Q: What does DFT-PBE give for VCo3N [Pm-3m] ((001) in-plane biaxial strain of +1.5%, no out-of-plane cell relaxation)?
A: The mean nearest-neighbor separation is 2.045 angstrom, the shortest N–neighbor distance in the first coordination shell is 1.875 angstrom and the longest center-to-vertex distance in the N coordination polyhedron is 1.903 angstrom.

Q: What does PBE+U give for Cs2CuNiF6 [P4/mmm]?
A: The mean atomic volume is 15 Å3/atom.

Task: estimate the DFT (LDA) result for ScBN2 [P-6m2].
Answer: electronic density of states near the Fermi level (within about 0.4 eV) 0.283 states/eV per atom

Q: What does PBEsol+D3(BJ) give for In8TeSSe6 [R3m] (remark: doubtful: the gap is so narrow that the bands may be inverted)?
A: The hole conductivity effective mass (directional harmonic mean) is 0.104 m_e.